Formula; Symmetry; Case; Theory; Remark; Result; experiment
Fe2Ni5; C2/m; +1.5% biaxial strain in the (001) plane; DFT (PBEsol); -; "mean density of states in a window of roughly ±0.2 eV centred on EF 1.097 states/eV per atom; spin polarization near the Fermi level -68.83 %; maximum local spin moment 2.645 μ_B; E(ε) − E(0) 4.381 meV/atom; mean in-plane stress σ∥ (positive = tensile) 4.357 GPa"; -
PtNiSi2; Pmn2_1; -1% uniaxial strain along [010]; LAK; -; mean density of states in a window of roughly ±0.2 eV centred on EF 0.248 states/eV per atom; -
SiC; P3m1; -; rVV10; -; mean density of states in a window of roughly ±0.2 eV centred on EF 0.234 states/eV per atom; -
HfTiNbN3; P3m1; -; DFT (PBE); -; mean density of states in a window of roughly ±0.2 eV centred on EF 0.375 states/eV per atom; -
Sr2CoWS6; Fm-3m; at 4 GPa; rVV10; doubtful; "mean density of states in a window of roughly ±0.2 eV centred on EF 0.338 states/eV per atom; spin polarization near the Fermi level 26.89 %"; -
CrMoO6; P4/mmm; -; DFT (PBEsol); -; mean density of states in a window of roughly ±0.2 eV centred on EF 0.473 states/eV per atom; -
TaWTe4; P-6m2; -; DFT-LDA; -; mean density of states in a window of roughly ±0.2 eV centred on EF 0.565 states/eV per atom; -
CoNiGeSi; Pm; -; DFT-LDA; -; mean density of states in a window of roughly ±0.2 eV centred on EF 0.369 states/eV per atom; -
Ru3SiGe4; P3m1; -0.75% biaxial strain in the (0001) plane; DFT (r2SCAN); -; "mean density of states in a window of roughly ±0.2 eV centred on EF 0.697 states/eV per atom; E(ε) − E(0) 1.187 meV/atom; mean in-plane stress σ∥ (positive = tensile) -1.275 GPa"; -
MnS2; Pnnm; -; DFT (r2SCAN); -; "mean density of states in a window of roughly ±0.2 eV centred on EF 0.363 states/eV per atom; maximum local spin moment 2.611 μ_B"; MnS2 (Pa-3): ordered moment 5 μB (for Mn, 4.2 K)
PtPb; P6_3/mmc; on the lattice of PtSn; DFT-LDA; -; "mean density of states in a window of roughly ±0.2 eV centred on EF 0.455 states/eV per atom; mean Fermi speed 8.318 10⁵ m/s"; -
RuPdGeSi; P2_1; -; WC; -; mean density of states in a window of roughly ±0.2 eV centred on EF 0.158 states/eV per atom; -
ZrTiSe4; P-4m2; at 4.5 GPa; optB86b-vdW; doubtful; mean density of states in a window of roughly ±0.2 eV centred on EF 0.130 states/eV per atom; -
ZrTi2N3; P-3m1; +3% biaxial strain in the (0001) plane; SCAN; -; mean density of states in a window of roughly ±0.2 eV centred on EF 0.368 states/eV per atom; -
WZrSe4; P-6m2; on the lattice of WMoSe4; DFT (r2SCAN); -; mean density of states in a window of roughly ±0.2 eV centred on EF 0.273 states/eV per atom; -
Ag2CuGe; P3m1; at 5 GPa; DFT (r2SCAN); -; mean density of states in a window of roughly ±0.2 eV centred on EF 0.299 states/eV per atom; -